alpha-cristobalite silica (space group P41212); PBEsol (remark: doubtful: it includes the strain energy of another functional's geometry); energy relative to the C2221 structure -0.31 meV/atom